{"formula": "SnSi7", "sg": "P3m1, trigonal", "case": "neutral v_Si center (site 1 of 7), 32-atom cell, Sn-rich", "xc": "PBEsol", "defect formation energy [eV]": 3.1}